| Compound | Space group | Case | Functional | Result |
|---|---|---|---|---|
| Li2NaSb | Fm-3m, cubic | - | SCAN | volume per atom 20 Å^3/atom |
| BiFe2O6Ti | R3, rhombohedral | at p = 12 GPa | GGA-PBE | change in cell volume -7.422 % |